aluminum nitride (AlN) (space group P6_3mc), (10-10) cleavage through a layer of substitutional Sn on Al sites, hexagonal wurtzite, tin sheet concentration 1.62 atoms per nm² or 1 for every 4 primitive 2D cells, uncharged cell, split between atomic planes spaced 1.79 Å, each surface exposing both Al and N
functional: r²SCAN
largest atomic magnetic moment (rigidly separated, far apart): 0.23 μB

Ge (space group Fd-3m), cleavage through a sheet of P on Ge sites in the (111) plane, 1.79 P per nm² or 1 per 4 primitive cells of the plane, neutral cell, cut between atomic planes 2.46 Å apart
functional: r²SCAN
largest atomic magnetic moment (at a rigid opening of 0.9 Å): 0.12 μB
largest atomic magnetic moment (at a rigid opening of 1.4 Å): 0.24 μB
largest atomic magnetic moment (at a rigid opening of 2.2 Å): 0.27 μB
largest atomic magnetic moment (rigidly separated, far apart): 0.28 μB